Computed values

Formula, Case, Method, Remark, Result
adsorbate-free Ru (0001) facet, "Cl atom (in ClIn; bonded to In) of reacted InCl3 (split into ClIn (on Ru) and 2 × Cl (on Ru)), coverage 0.99 × 10¹⁴ cm⁻²", r2SCAN ΔSCF on r2SCAN+rVV10 geometries, "its lab check passed, but had no case like this; other products may be lower; a charge-transfer final state, so the main line may lie higher", Cl 2p3/2 core-level binding energy relative to EF (calibrated against one experimental peak) 198.01 eV
"SiO2(101) (α-cristobalite, 4.9 F nm⁻²)", "Cl atom (bonded to Zr; one of 4 alike) of intact adsorbed ZrCl4, coverage 0.61 × 10¹⁴ cm⁻²", r2SCAN ΔSCF on r2SCAN+rVV10 geometries, "its lab check passed, but had no case like this", Cl 2p3/2 XPS peak position on a binding-energy scale zeroed at the adsorbate-free surface's vacuum level and calibrated with one measured line 205.22 eV